Computed values

[r2SCAN+rVV10] Mg6RhBi2 [Immm]: mean imaginary part of the interband dielectric function from 800 to 2500 nm = 17
[r²SCAN] Y4Mg3Ag [P4/mmm]: mean imaginary part of the interband dielectric function from 800 to 2500 nm = 25
[r²SCAN] Y2RuSn2 [C2/m]: mean imaginary part of the interband dielectric function from 800 to 2500 nm = 26
[r²SCAN] Pd15Ga4Bi [P4/mmm]: mean imaginary part of the interband dielectric function from 800 to 2500 nm = 37
[r²SCAN] Mn4Ni2GeSi [P-4m2]: mean imaginary part of the interband dielectric function from 800 to 2500 nm = 30
[r²SCAN] Rh3InGa2 [P4/mmm]: mean imaginary part of the interband dielectric function from 800 to 2500 nm = 21
[r²SCAN] Mo3P2 [Pnma]: mean imaginary part of the interband dielectric function from 800 to 2500 nm = 44
[r²SCAN] RhPdGe [Pnma]: mean imaginary part of the interband dielectric function from 800 to 2500 nm = 35
[r²SCAN] SrTaNbIr2 [I-4m2]: mean imaginary part of the interband dielectric function from 800 to 2500 nm = 27
[r²SCAN] NiIr3B3 [R-3]: mean imaginary part of the interband dielectric function from 800 to 2500 nm = 51
[r²SCAN] Hf2V3Si4 [P21/c]: mean imaginary part of the interband dielectric function from 800 to 2500 nm = 37
[r²SCAN] LaRuSi2 [P21/m]: mean imaginary part of the interband dielectric function from 800 to 2500 nm = 22
[r²SCAN] TiOs3Be8 [P3m1]: mean imaginary part of the interband dielectric function from 800 to 2500 nm = 36
[r2SCAN+U] MnIrO4 [Cmmm]: mean imaginary part of the interband dielectric function from 800 to 2500 nm = 8.9
[r²SCAN] MgPd2CuH [P4/mmm]: mean imaginary part of the interband dielectric function from 800 to 2500 nm = 33
[r²SCAN] ZrZnSb2 [Amm2]: mean imaginary part of the interband dielectric function from 800 to 2500 nm = 25
[r²SCAN] Hf4Ir3Pd [Pm]: mean imaginary part of the interband dielectric function from 800 to 2500 nm = 34
[r²SCAN] Ta3Mn2Ru [P4/mmm]: mean imaginary part of the interband dielectric function from 800 to 2500 nm = 25
[r²SCAN] La2Ni4AgSi3 [P-4m2]: mean imaginary part of the interband dielectric function from 800 to 2500 nm = 29
[r²SCAN] Ag5AuIn2 [Pbam]: mean imaginary part of the interband dielectric function from 800 to 2500 nm = 25
[r²SCAN] PrRuSi2 [P21/m]: mean imaginary part of the interband dielectric function from 800 to 2500 nm = 22
[r²SCAN] ScAg5Zn2 [Amm2]: mean imaginary part of the interband dielectric function from 800 to 2500 nm = 48
[r²SCAN] Zr3Ru [P4/mmm]: mean imaginary part of the interband dielectric function from 800 to 2500 nm = 40
[r²SCAN] Nb2N3 [Pnma]: mean imaginary part of the interband dielectric function from 800 to 2500 nm = 6.9
[r²SCAN] Y4ZrAs5 [I4/m]: mean imaginary part of the interband dielectric function from 800 to 2500 nm = 5.2
[r²SCAN] TaCo [Pnma]: mean imaginary part of the interband dielectric function from 800 to 2500 nm = 39
[r²SCAN] Ba2Pt5Ag5 [Pmmm]: mean imaginary part of the interband dielectric function from 800 to 2500 nm = 15
[r²SCAN] ordered Hf0.5Zr1.5Sb [P-4m2]: mean imaginary part of the interband dielectric function from 800 to 2500 nm = 29
[r²SCAN] YCoGe3 [Cmmm]: mean imaginary part of the interband dielectric function from 800 to 2500 nm = 21
[r²SCAN] CaW2B6 [Immm]: mean imaginary part of the interband dielectric function from 800 to 2500 nm = 27
[r²SCAN] Zr2C [R-3m]: mean imaginary part of the interband dielectric function from 800 to 2500 nm = 27
[r²SCAN] ZrSn2 [Fddd]: mean imaginary part of the interband dielectric function from 800 to 2500 nm = 30